| crystal | space group | method | bulk modulus B [GPa] |
|---|---|---|---|
| Ag2SiS3 | P21/c | r2SCAN meta-GGA | 42 |